DFT results

CoSr<sub>2</sub>Ge<sub>6</sub> in C2/m
functional: GGA-PBE
computed band gap on the k-point mesh, which may exceed the true gap (0 if below 0.1 eV): 0.00 eV

WTiSn2S8 in C2/m
functional: PET-OMAD-S (machine-learned potential)
volume: 21.7 A^3/atom

InAg<sub>2</sub>Ni<sub>3</sub> in C2
functional: r²SCAN
D(E) averaged from about 0.2 eV below to about 0.2 eV above E<sub>F</sub>: 0.792 states/eV per atom

Ag<sub>3</sub>BrI<sub>2</sub> in Imm2
functional: LDA
remark: doubtful: it includes the strain energy of another functional's geometry
formation energy: -0.41 eV per atom

U2SbN2 in P-3m1
functional: GGA-PBEsol
remark: doubtful
largest on-site spin moment: 1.090 Bohr magnetons

Hf<sub>5</sub>S<sub>6</sub>Te<sub>4</sub> in P3m1, +0.75% biaxial strain in the (0001) plane
functional: r2SCAN+D3(BJ)
cell length a: 3.777 Å
cell length c: 31.24 Å
volumetric mass density: 6.862 g/cc
average nearest-neighbour interatomic distance: 2.632 Å
shortest Hf–X distance (X in the first shell): 2.531 Å
longest Hf–X distance (X = first-shell neighbor): 2.571 Å

CoHf<sub>4</sub>P in P4/mcc, -2.25% uniaxial strain along [001]
functional: LAK
computed VBM–CBM gap: 0.00 eV

CH3F2NOS in P-1, at 2 GPa
functional: PET-OMAD-S+D3(BJ) (machine-learned potential)
frequency of the lowest Γ-point optical mode (negative values denote imaginary frequencies): 73.37 cm-1